Simulation summary

At the DFT-r2SCAN level, AlCuTe<sub>2</sub> (space group P3m1) shows an elastic constant C44 of 17.50 GPa, a Poisson's ratio (Hill average) of 0.315, a longitudinal speed of sound in a polycrystal of 3.956 km/s, a transverse speed of sound in a polycrystal of 2.057 km/s and an elastic Debye temperature of 226.7 K. Measurements on AlCuTe2 (chalcopyrite, I-42d) find a Debye temperature of 303 K.